DFT results

K4SeS3 in P3m1 was studied in DFT-LDA (remark: doubtful: it includes the strain energy of another functional's geometry), where its KS–KSe mixing energy (P63/mmc endmembers as reference) equals 6.058 meV atom⁻¹.